| Crystal | Space group | Case | Theory | Remark | Result |
|---|---|---|---|---|---|
| tetragonal ScTe4 (101) | P4/mcc, No. 124 | 9.7 Å film | HISS+SOC | doubtful: it includes the strain energy of another functional's geometry | surface energy 0.13 J m⁻² |
| tetragonal Hf5CoZn4 (110) | P4/mmm, No. 123 | 9.1 Å film | r2SCAN+rVV10 | doubtful: it includes the strain energy of another functional's geometry | surface energy 2.14 J m⁻² |
| orthorhombic Zn3SSeTe | Imm2, No. 44 | - | HSE06 hybrid DFT | - | electron effective mass 0.15 m_0 |
| CdHgZnS3 | P1 | neutral S vacancy (site 2 of 4), 24-atom cell | HSE06@PBE | - | calculated width of the largest electronic gap close to E_F 1.988 eV; calculated gap between the highest occupied and lowest unoccupied levels 1.988 eV |
| monoclinic InSb3SeSTe4 | Pm, No. 6 | - | DFT-LDA | - | calculated VBM–CBM gap 0.18 eV |
| tetragonal ordered In0.25Ga0.5Al0.25Sb | P-42m, No. 111 | Sn substitutional on Ga, 1 in 8 | DFT (PBEsol) | - | calculated gap between the highest occupied and lowest unoccupied levels 0.000 eV |
| tetragonal Ba5Sr4Mg (110) | P4/mmm, No. 123 | 6.1 Å film | r2SCAN meta-GGA | - | density of states within about 0.2 eV of the Fermi energy 1.219 states/eV per atom |
| NiV2S4 | C2/m | (001) surface, 15.6 Å film | HSEsol | - | density of states within about 0.2 eV of the Fermi energy 0.412 states/eV per atom |